Relaxed structures from a DFT study of interstitial Zn at the Al core of the 30° Shockley partial in AlP (F-43m)

They can include metastable forms and reference structures, such as a clean host or a free molecule. Learned potentials proposed many of the starting structures, and made any amorphous part.

The defect in the dipole's cell (Al288P288Zn, charge -2), relaxed in r2SCAN:
577
Lattice="20.7067 -18.9869 0.9243 19.6401 18.9869 -0.847 0 0 15.4947" pbc="T T T"
P 12.068 9.065 -0.358
Al 27.749 9.915 -0.304
P 16.598 5.917 -0.201
P 23.327 5.923 -0.176
Al 18.838 6.705 -0.171
Al 25.555 6.721 -0.23
P 18.819 9.077 -0.181
P 25.528 9.09 -0.228
Al 14.316 9.858 -0.243
Al 21.058 9.871 -0.177
P 14.343 12.235 -0.216
Al 23.306 13.042 -0.167
P 21.068 12.242 -0.139
Al 16.591 13.027 -0.144
P 16.655 15.399 -0.052
P 23.351 15.412 -0.089
Al 14.546 0.388 0.027
Al 18.907 16.204 -0.032
P 12.328 -0.399 0.089
Al 25.952 -2.767 0.213
Al 12.472 -2.758 0.255
P 28.26 -6.759 0.372
P 30.51 -3.636 0.442
Al 30.511 -5.991 0.523
Al 10.311 -5.881 0.455
P 10.253 -3.513 0.46
P 8.098 -6.716 0.58
Al 5.954 -2.767 0.7
Al 32.753 -2.747 0.744
P 6.13 -0.399 0.838
Al 3.918 0.398 0.92
P 39.782 -0.408 1.043
Al 37.574 0.398 1.1
P 33.017 -0.369 1.196
P 4.099 2.773 1.162
Al 6.375 3.538 1.229
P 6.42 5.918 1.324
Al 33.313 3.623 1.418
P 33.352 5.984 1.451
Al 8.684 6.666 1.496
P 10.997 2.696 1.608
P 31.089 2.915 1.559
P 13.209 5.896 1.65
Al 28.884 6.778 1.592
P 28.869 9.135 1.612
Al 10.95 9.856 1.572
Al 13.239 3.514 1.72
Al 26.735 3.558 1.747
P 26.677 5.932 1.697
Al 15.453 6.693 1.723
P 15.447 9.07 1.704
Al 24.408 9.874 1.718
P 29.034 -0.456 1.812
P 17.799 2.76 1.816
P 24.516 2.759 1.815
Al 20.031 3.547 1.827
P 19.968 5.918 1.772
Al 22.202 6.709 1.76
P 22.175 9.079 1.756
Al 17.691 9.863 1.754
P 17.711 12.237 1.792
P 24.406 12.24 1.759
Al 19.954 13.033 1.807
Al 17.93 0.391 1.945
Al 24.653 0.388 1.924
P 20.01 15.406 1.892
Al 22.256 16.215 1.869
P 15.714 -0.4 1.966
P 22.431 -0.406 1.955
P 18.084 -16.212 2.13
Al 20.322 -15.418 2.094
P 20.331 -3.559 2.094
Al 15.828 -2.766 2.107
Al 22.564 -2.774 2.101
Al 11.191 0.344 2.055
P 20.389 -13.043 2.168
Al 22.633 -12.257 2.178
Al 15.94 -12.229 2.222
P 15.943 -9.864 2.243
P 22.652 -9.883 2.203
Al 18.175 -9.08 2.202
Al 24.899 -9.106 2.246
P 18.154 -6.713 2.18
P 24.887 -6.731 2.218
Al 13.665 -5.923 2.248
Al 20.387 -5.928 2.167
P 13.612 -3.561 2.184
P 27.08 -3.571 2.197
Al 31.069 0.645 2.191
Al 27.134 -5.945 2.286
Al 29.327 -2.785 2.261
P 29.408 -9.929 2.383
Al 11.461 -9.068 2.352
P 11.438 -6.706 2.364
P 31.685 -6.752 2.468
Al 6.993 -5.94 2.54
Al 9.222 -2.743 2.509
Al 33.928 -5.939 2.635
P 7.009 -3.588 2.621
P 33.962 -3.561 2.69
Al 36.231 -2.787 2.809
P 2.774 -0.395 2.85
Al 7.225 0.39 2.836
Al 0.557 0.4 2.913
P 36.454 -0.415 3.012
P 9.306 -0.501 3.087
Al 34.256 0.412 3.139
P 7.489 2.754 3.181
P 34.399 2.791 3.328
Al 32.235 6.765 3.4
Al 9.789 3.436 3.479
Al 30.032 3.686 3.528
P 9.81 5.844 3.464
P 29.992 6.036 3.52
P 12.071 9.051 3.529
Al 12.057 6.663 3.569
Al 25.554 6.717 3.638
P 25.525 9.083 3.643
Al 14.314 9.86 3.631
Al 27.75 9.894 3.567
P 14.418 2.74 3.686
P 27.861 2.749 3.667
Al 16.651 3.541 3.736
Al 23.389 3.55 3.744
P 16.597 5.913 3.673
P 23.327 5.92 3.694
Al 18.836 6.702 3.703
P 18.817 9.074 3.692
Al 21.055 9.867 3.697
P 14.338 12.242 3.658
P 21.063 12.238 3.736
Al 16.587 13.03 3.731
Al 23.299 13.037 3.709
Al 27.982 0.356 3.785
P 21.166 2.757 3.77
P 16.641 15.404 3.818
P 23.338 15.408 3.792
Al 18.894 16.206 3.838
P 19.084 -0.402 3.885
P 25.754 -0.41 3.886
Al 14.621 0.374 3.919
Al 21.3 0.388 3.876
P 21.431 -16.211 4.022
Al 23.686 -15.422 4.03
P 16.975 -3.561 4.04
Al 19.197 -2.769 4.017
P 12.431 -0.425 3.994
Al 16.983 -15.408 4.083
P 17.044 -13.034 4.145
P 23.752 -13.045 4.114
Al 19.278 -12.247 4.112
P 19.292 -9.874 4.136
Al 21.53 -9.09 4.136
P 21.513 -6.718 4.113
Al 17.028 -5.927 4.114
Al 23.755 -5.939 4.14
P 23.697 -3.567 4.063
Al 12.514 -2.783 4.144
Al 25.934 -2.772 4.099
Al 26.007 -12.268 4.179
P 26.034 -9.885 4.196
Al 14.823 -9.081 4.187
P 14.802 -6.719 4.169
P 28.297 -6.71 4.247
P 12.594 -9.867 4.262
Al 28.288 -9.102 4.296
Al 30.547 -5.884 4.346
P 30.575 -3.482 4.255
Al 10.345 -5.973 4.351
P 10.324 -3.63 4.395
P 8.105 -6.739 4.455
Al 5.933 -2.767 4.582
Al 32.869 -2.761 4.646
P 6.059 -0.395 4.756
Al 3.865 0.406 4.825
Al 31.121 0.649 4.777
P 39.76 -0.404 4.909
Al 37.543 0.395 4.975
P 4.086 2.778 5.047
P 33.181 -0.431 5.071
Al 6.362 3.546 5.112
P 6.417 5.925 5.206
Al 33.334 3.64 5.282
P 33.357 5.996 5.322
P 31.127 2.911 5.446
Al 8.683 6.672 5.367
Al 10.942 9.885 5.433
P 10.974 2.651 5.478
P 13.202 5.872 5.525
Al 28.876 6.775 5.471
P 28.868 9.126 5.489
Al 13.231 3.484 5.591
Al 26.726 3.553 5.591
P 19.971 5.918 5.644
P 26.67 5.926 5.564
Al 15.447 6.683 5.596
Al 22.203 6.705 5.632
P 15.443 9.062 5.576
P 22.172 9.073 5.629
Al 17.687 9.857 5.627
Al 24.404 9.863 5.589
P 24.395 12.227 5.632
P 29.178 -0.365 5.739
P 17.811 2.76 5.685
P 24.507 2.758 5.683
Al 20.039 3.548 5.699
P 17.706 12.231 5.664
Al 19.947 13.028 5.681
Al 22.234 16.212 5.744
P 15.793 -0.412 5.839
P 22.412 -0.409 5.833
Al 17.986 0.394 5.82
Al 24.626 0.388 5.801
P 19.994 15.4 5.763
Al 11.165 0.292 5.894
P 18.078 -16.214 6.004
Al 20.317 -15.416 5.968
P 20.388 -13.04 6.042
Al 20.385 -5.928 6.042
P 20.327 -3.559 5.97
Al 15.867 -2.778 5.981
Al 22.558 -2.775 5.978
Al 22.633 -12.252 6.052
Al 15.944 -12.225 6.095
P 15.944 -9.861 6.118
P 22.657 -9.876 6.076
Al 18.175 -9.079 6.076
Al 24.906 -9.095 6.124
P 18.153 -6.712 6.055
P 24.901 -6.717 6.092
Al 13.691 -5.953 6.12
P 13.663 -3.593 6.054
P 27.12 -3.541 6.066
Al 29.368 -2.707 6.116
Al 11.479 -9.133 6.224
P 11.484 -6.793 6.235
Al 27.149 -5.92 6.16
P 29.408 -9.919 6.257
P 31.666 -6.708 6.317
Al 6.985 -5.973 6.41
Al 9.216 -2.905 6.384
Al 33.924 -5.941 6.516
P 6.979 -3.62 6.496
P 33.967 -3.565 6.609
Al 36.234 -2.778 6.69
P 2.721 -0.399 6.732
Al 0.523 0.405 6.783
Al 7.09 0.389 6.763
P 36.418 -0.403 6.908
Al 34.204 0.421 7.024
P 9.193 -0.605 7.066
P 7.494 2.736 7.058
P 34.391 2.795 7.199
P 9.81 5.845 7.334
Al 32.236 6.751 7.281
Al 9.803 3.439 7.353
Al 30 3.651 7.373
P 29.995 6.008 7.386
Al 12.056 6.673 7.433
P 12.064 9.067 7.39
Al 27.745 9.885 7.441
P 27.822 2.782 7.536
P 16.601 5.915 7.544
Al 25.552 6.711 7.509
P 25.522 9.077 7.515
Al 14.314 9.857 7.503
P 14.338 12.236 7.532
Al 27.978 0.416 7.619
P 14.432 2.743 7.553
P 21.169 2.758 7.647
Al 16.664 3.544 7.603
Al 23.394 3.549 7.62
P 23.325 5.918 7.569
Al 18.84 6.703 7.575
P 18.816 9.074 7.566
Al 21.054 9.864 7.57
P 21.057 12.235 7.61
Al 16.587 13.025 7.603
Al 23.293 13.029 7.582
P 25.763 -0.399 7.739
Al 14.671 0.38 7.749
P 16.642 15.398 7.691
P 23.316 15.397 7.662
Al 18.891 16.203 7.714
P 12.502 -0.45 7.769
P 19.091 -0.401 7.779
Al 21.304 0.389 7.763
P 21.422 -16.207 7.898
Al 23.676 -15.413 7.911
P 16.986 -3.563 7.928
P 23.707 -3.559 7.934
Al 19.205 -2.769 7.9
Al 16.979 -15.41 7.957
P 17.04 -13.034 8.021
P 23.748 -13.038 7.991
Al 19.275 -12.245 7.986
P 19.291 -9.872 8.011
Al 21.531 -9.086 8.01
P 21.516 -6.714 7.987
Al 17.033 -5.929 7.995
Al 23.759 -5.932 8.014
Al 12.553 -2.814 7.993
Al 25.948 -2.761 7.965
Al 26.007 -12.272 8.065
P 26.034 -9.888 8.075
Al 14.824 -9.088 8.068
P 14.81 -6.726 8.056
P 28.296 -6.708 8.122
P 30.56 -3.475 8.127
P 12.598 -9.884 8.155
Al 28.287 -9.1 8.172
Al 10.369 -6.076 8.193
Al 30.542 -5.875 8.222
P 10.398 -3.759 8.198
P 8.104 -6.752 8.325
Al 5.902 -2.774 8.456
Al 32.833 -2.73 8.544
P 5.956 -0.403 8.662
Al 3.79 0.416 8.706
P 39.756 -0.408 8.782
Al 37.555 0.399 8.839
P 33.005 -0.365 8.912
P 4.081 2.78 8.923
Al 6.376 3.513 9.005
P 6.421 5.901 9.086
Al 33.314 3.635 9.155
P 33.351 5.992 9.207
Al 8.683 6.667 9.243
P 11.032 2.697 9.342
P 31.083 2.946 9.298
Al 28.88 6.775 9.336
Al 10.941 9.888 9.305
P 9.264 -0.612 9.371
P 13.217 5.905 9.391
P 26.67 5.94 9.441
P 15.448 9.071 9.449
P 28.87 9.126 9.361
Al 13.268 3.527 9.457
Al 26.724 3.572 9.483
P 19.972 5.919 9.518
Al 15.461 6.697 9.468
Al 22.205 6.707 9.507
P 22.175 9.076 9.502
Al 17.691 9.862 9.502
Al 24.408 9.868 9.463
P 17.703 12.235 9.54
P 24.405 12.234 9.501
P 29.002 -0.418 9.578
P 17.808 2.762 9.56
P 24.511 2.76 9.563
Al 20.038 3.549 9.573
Al 19.945 13.028 9.556
P 19.987 15.399 9.639
Al 22.225 16.207 9.619
P 15.76 -0.404 9.721
P 22.426 -0.405 9.713
Al 11.381 0.353 9.667
Al 17.964 0.395 9.701
Al 24.645 0.389 9.674
Al 20.313 -15.411 9.844
Al 31.058 0.663 9.837
P 18.078 -16.211 9.876
P 20.386 -13.037 9.916
Al 22.629 -12.249 9.928
P 18.155 -6.711 9.937
Al 20.388 -5.926 9.919
P 13.658 -3.583 9.938
P 20.334 -3.556 9.851
P 27.096 -3.558 9.943
Al 15.863 -2.771 9.858
Al 22.568 -2.772 9.855
Al 15.94 -12.227 9.972
P 15.943 -9.861 10
P 22.654 -9.875 9.951
Al 18.175 -9.079 9.953
Al 24.902 -9.097 9.999
P 24.895 -6.721 9.967
Al 13.687 -5.946 9.998
Al 27.142 -5.931 10.037
Al 29.336 -2.736 9.996
P 29.408 -9.922 10.13
Al 11.48 -9.127 10.113
P 11.481 -6.786 10.129
Al 9.255 -2.903 10.075
P 31.665 -6.704 10.19
Al 6.995 -5.956 10.28
P 7.008 -3.597 10.348
Al 33.923 -5.935 10.384
P 33.967 -3.558 10.478
Al 7.303 0.312 10.543
Al 36.237 -2.785 10.561
P 2.677 -0.404 10.612
Al 0.491 0.408 10.667
P 36.449 -0.413 10.762
Al 34.247 0.403 10.818
P 7.556 2.681 10.924
P 34.39 2.783 11.058
Al 9.837 3.439 11.23
P 9.82 5.844 11.202
Al 32.239 6.772 11.165
Al 30.027 3.712 11.27
P 29.991 6.056 11.271
Al 12.063 6.678 11.306
P 12.066 9.068 11.26
Al 27.751 9.897 11.313
P 14.428 2.755 11.429
P 27.848 2.796 11.411
P 16.603 5.918 11.418
P 23.327 5.922 11.443
Al 18.842 6.704 11.45
Al 25.553 6.721 11.387
P 18.82 9.076 11.44
P 25.526 9.087 11.391
Al 14.314 9.861 11.375
Al 21.058 9.867 11.444
P 14.333 12.239 11.404
Al 27.938 0.42 11.515
P 21.164 2.759 11.522
Al 16.662 3.547 11.48
Al 23.388 3.552 11.494
P 21.064 12.238 11.481
Al 16.582 13.028 11.48
Al 23.301 13.036 11.451
P 23.338 15.404 11.524
P 25.74 -0.406 11.637
Al 14.609 0.388 11.627
Al 21.294 0.39 11.637
P 16.638 15.402 11.571
Al 18.89 16.205 11.593
P 12.413 -0.419 11.672
P 19.075 -0.398 11.657
P 21.416 -16.206 11.772
Al 16.975 -15.41 11.825
Al 23.673 -15.413 11.786
P 16.975 -3.554 11.81
P 23.709 -3.561 11.813
Al 19.198 -2.766 11.776
P 17.041 -13.035 11.895
P 23.747 -13.038 11.864
Al 26.008 -12.275 11.935
Al 19.275 -12.246 11.861
P 19.292 -9.873 11.886
P 26.035 -9.89 11.945
Al 14.823 -9.074 11.947
Al 21.53 -9.087 11.885
P 14.801 -6.71 11.939
P 21.516 -6.715 11.863
Al 17.028 -5.921 11.873
Al 23.758 -5.932 11.89
Al 12.517 -2.785 11.857
Al 25.951 -2.768 11.855
P 12.596 -9.86 12.048
Al 28.287 -9.101 12.046
P 28.298 -6.708 11.996
P 10.332 -3.63 12.033
P 30.568 -3.469 11.998
Al 10.347 -5.974 12.052
Al 30.545 -5.874 12.102
P 8.108 -6.736 12.195
Al 5.93 -2.757 12.319
Al 32.843 -2.741 12.435
P 6.018 -0.389 12.437
Al 31.099 0.721 12.404
Al 3.835 0.406 12.527
P 39.743 -0.405 12.678
Al 37.533 0.398 12.732
P 33.171 -0.387 12.797
P 4.097 2.773 12.781
Al 6.395 3.496 12.853
P 6.427 5.888 12.943
Al 33.338 3.635 13.024
P 33.361 5.993 13.079
Al 8.686 6.659 13.11
P 11.027 2.709 13.227
P 31.121 2.934 13.188
Al 28.879 6.79 13.227
P 28.867 9.144 13.243
Al 10.94 9.878 13.177
P 9.12 -0.531 13.315
Al 13.258 3.53 13.337
Al 26.723 3.571 13.349
P 13.217 5.908 13.266
P 26.672 5.943 13.318
Al 15.46 6.7 13.342
P 15.449 9.076 13.322
Al 24.408 9.872 13.339
P 17.801 2.761 13.438
P 24.508 2.763 13.435
P 19.97 5.918 13.394
Al 22.204 6.708 13.382
P 22.176 9.077 13.377
Al 17.693 9.865 13.374
P 17.712 12.238 13.41
P 24.403 12.236 13.374
Al 19.955 13.033 13.427
P 29.164 -0.348 13.454
Al 20.034 3.547 13.45
P 20.01 15.405 13.509
Al 22.256 16.213 13.487
P 15.709 -0.394 13.602
P 22.41 -0.407 13.588
Al 11.218 0.346 13.578
Al 17.93 0.393 13.576
Al 24.624 0.393 13.556
Al 20.309 -15.415 13.718
P 20.328 -3.558 13.724
Al 15.832 -2.761 13.734
Al 22.561 -2.774 13.727
P 18.069 -16.212 13.75
P 20.385 -13.04 13.79
Al 22.629 -12.252 13.802
Al 15.946 -12.222 13.846
P 22.656 -9.876 13.824
Al 18.176 -9.077 13.827
P 18.153 -6.71 13.809
P 24.902 -6.716 13.838
Al 20.386 -5.926 13.792
P 13.616 -3.552 13.817
P 27.141 -3.534 13.817
P 15.945 -9.858 13.873
Al 24.904 -9.095 13.869
Al 13.666 -5.917 13.875
Al 27.149 -5.918 13.909
Al 29.424 -2.732 13.918
P 29.408 -9.933 14
Al 11.462 -9.066 13.99
P 11.441 -6.704 14.008
Al 9.202 -2.752 13.954
P 31.657 -6.721 14.073
Al 6.99 -5.947 14.149
P 7.001 -3.598 14.217
Al 33.918 -5.952 14.265
P 33.969 -3.581 14.357
Al 36.231 -2.789 14.447
Al 7.269 0.361 14.378
P 2.758 -0.398 14.477
Al 0.548 0.4 14.536
Zn 31.417 -1.025 14.657
P 36.427 -0.414 14.666
Al 34.231 0.429 14.787
P 7.529 2.72 14.807
P 34.392 2.797 14.951
Al 32.234 6.768 15.03
Al 9.818 3.451 15.1
Al 30.004 3.647 15.136
P 9.816 5.853 15.081
P 29.998 6.007 15.137
Al 12.062 6.676 15.182
P 14.416 2.755 15.308
P 27.826 2.782 15.285
Al 27.985 0.417 15.369
P 21.167 2.759 15.397
Al 16.652 3.544 15.357
Al 23.393 3.552 15.371
P 19.067 -0.4 15.522
P 25.772 -0.401 15.484
Al 21.288 0.389 15.51
P 21.427 -16.211 15.639
Al 23.684 -15.426 15.648
Al 19.189 -2.767 15.645
Al 16.981 -15.409 15.708
P 23.746 -13.051 15.734
Al 19.277 -12.247 15.736
P 21.518 -6.716 15.734
Al 17.021 -5.922 15.741
P 16.964 -3.555 15.674
P 23.71 -3.561 15.68
P 17.043 -13.035 15.769
Al 26.004 -12.288 15.794
P 19.294 -9.874 15.758
P 26.02 -9.91 15.814
Al 14.818 -9.073 15.815
Al 21.532 -9.088 15.758
P 14.793 -6.709 15.802
Al 23.76 -5.933 15.759
P 12.587 -9.856 15.904
Al 28.27 -9.135 15.915
